Computed values

compound	case	method	remark	mean optical dielectric constant
P21/c-phase ZrO2 with 12.5% of the cation sites taken by Al and 6.25% of the anion sites taken by F	stress-free, Zr28Al4O60F4 SQS supercell, one configuration	r2SCAN+rVV10	not checked against measurements	4.56
P21/c monoclinic phase of Hf0.5Zr0.5O2 with Be dopants at 9.38% of cation sites and charge-neutralizing O vacancies at 4.69% of sites	stress-free, Zr15Hf14Be3O61 SQS supercell, one configuration	HSE	not checked against measurements	4.16
tetragonal P42/nmc ZrO2 with Y and V substituting 9.38% and 9.38% of the cations, respectively	stress-free, Zr26Y3V3O64 SQS supercell, one configuration	GGA-PBEsol	not checked against measurements	5.64
bismuth-doped HfO2 in the polar Pca2_1 phase, Bi on 12.5% of cation sites with compensating V_O on 3.12% of O sites	stress-free, Hf28Bi4O62 SQS supercell, one configuration	HSE	not checked against measurements	4.57
tetragonal Hf0.5Zr0.5O2:Ti (P42/nmc, Ti at 6.25% of cations)	polar-phase (111) in-plane lattice, ε_∥ = -2%, this phase in its lowest-energy epitaxial orientation, single quasirandom Hf15Zr15Ti2O64 supercell	DFT-LDA	not checked against measurements; the tetragonal cell is distorted, and is tetragonal only on average	5.36
silicon-doped tetragonal Hf0.5Zr0.5O2 (P42/nmc) with 3.12% of cation sites taken by Si and 3.12% of O sites empty without charge compensation	stress-free, Zr16Hf15SiO62 SQS supercell, one configuration	HSE	not checked against measurements; the tetragonal cell is distorted, and is tetragonal only on average	4.90
La-doped, O-deficient tetragonal ZrO2 (P42/nmc) with La on 6.25% of cation sites and compensating vacancies on 1.56% of O sites	polar-phase (111) in-plane lattice, ε_∥ = -1%, this phase in its lowest-energy epitaxial orientation, single quasirandom Zr30La2O63 supercell	GGA-PBEsol	not checked against measurements	5.51
Ca-doped, O-deficient tetragonal Hf0.5Zr0.5O2 (P42/nmc) with Ca on 3.12% of cation sites and compensating vacancies on 1.56% of O sites	polar-phase (111) in-plane lattice, ε_∥ = -3%, this phase in its lowest-energy epitaxial orientation, single quasirandom Zr16Hf15CaO63 supercell	r²SCAN	not checked against measurements; the tetragonal cell is distorted, and is tetragonal only on average	4.68
monoclinic P21/c ZrO2 doped with 3.12% Ce on the cation sites	stress-free, Zr31CeO64 SQS supercell, one configuration	DFT-LDA	not checked against measurements	5.37
t-phase (P42/nmc) HfO2 containing 6.25 at.% Y on a cation basis and compensating V_O on 1.56% of the O sites, with Y successively filling adjacent cation planes parallel to (001) of the polar phase	Hf30Y2O63 cell at its equilibrium lattice parameters	r2SCAN+rVV10	not checked against measurements; the cell is held, and may deform if free	4.70
ZrO2:Gd,Ta (3.12 and 3.12 cat%, respectively) in the monoclinic P21/c phase	stress-free, Zr30GdTaO64 SQS supercell, one configuration	HSE	not checked against measurements	4.52
P21/c monoclinic phase of ZrO2 with Al dopants at 12.5% of cation sites and charge-neutralizing O vacancies at 3.12% of sites	stress-free, Zr28Al4O62 SQS supercell, one configuration	DFT-LDA	not checked against measurements	5.06
tetragonal P42/nmc Hf0.5Zr0.5O2 with La and Ta substituting 6.25% and 6.25% of the cations, respectively	stress-free, Hf14Zr14La2Ta2O64 SQS supercell, one configuration	HSE	not checked against measurements	4.60
tetragonal ZrO2:Ge (P42/nmc, Ge at 3.12% of cations)	stress-free, Zr31GeO64 SQS supercell, one configuration	GGA-PBEsol	not checked against measurements	5.56
tetragonal (P42/nmc) HfO2 with Y on 6.25% of the cation sites and Nb on 6.25% of the cation sites	clamped to the polar phase's (001) plane at -2% biaxial strain, in its own lowest orientation, one quasi-random Hf28Y2Nb2O64 cell	r²SCAN	not checked against measurements; the tetragonal cell is distorted, and is tetragonal only on average	4.71
Hf0.5Zr0.5O2:Al,Ta (12.5 and 12.5 cat%, respectively) in the monoclinic P21/c phase	stress-free, Hf12Zr12Al4Ta4O64 SQS supercell, one configuration	r2SCAN+rVV10	not checked against measurements	4.69
Hf0.5Zr0.5O2 in the monoclinic P21/c phase with cation-site fractions of 6.25% La and 3.12% Ti and a compensating O-site vacancy fraction of 1.56%	stress-free, Zr15Hf14La2TiO63 SQS supercell, one configuration	r²SCAN	not checked against measurements	4.71
aluminum- and scandium-doped Pca2_1 Hf0.5Zr0.5O2 with the two dopants on 3.12% and 3.12% of the cation sites respectively and 1.56% of the O sites vacant for charge compensation	stress-free, Hf15Zr15AlScO63 SQS supercell, one configuration	r²SCAN	not checked against measurements	4.78
monoclinic P21/c Hf0.5Zr0.5O2 doped with 3.12% Ce on the cation sites	stress-free, Zr16Hf15CeO64 SQS supercell, one configuration	r2SCAN+rVV10	not checked against measurements	4.81
tetragonal (P42/nmc) Hf0.5Zr0.5O2 co-doped with Y on 6.25% and Ce on 3.12% of the cation sites, with compensating vacancies on 1.56% of the O sites	stress-free, Zr15Hf14Y2CeO63 SQS supercell, one configuration	DFT-LDA	not checked against measurements	5.42
tetragonal P42/nmc HfO2	coherent with the (101) plane of the polar phase at +1% biaxial strain, in its own most stable orientation	r2SCAN+rVV10	not checked against measurements	4.76
Er-doped, O-deficient tetragonal ZrO2 (P42/nmc) with Er on 18.8% of cation sites and compensating vacancies on 4.69% of O sites	stress-free, Zr26Er6O61 SQS supercell, one configuration	r2SCAN+rVV10	not checked against measurements; nearer to cubic than to tetragonal	4.88
monoclinic (P21/c) HfO2 with Al on 6.25% of the cation sites and P on 6.25% of the cation sites	stress-free, one quasi-random Hf28Al2P2O64 cell	r2SCAN+rVV10	not checked against measurements	4.36
tetragonal (P42/nmc) HfO2 with Al on 6.25% of the cation sites and F on 3.12% of the anion sites	stress-free, one quasi-random Hf30Al2O62F2 cell	GGA-PBEsol	not checked against measurements; the cell is held, and may deform if free	4.99